DFT results

* ordered InSe0.5S0.5, Sb_{Se} in a sheet, 25% Sb: DFT (PBEsol) (remark: doubtful) work function 5.33 eV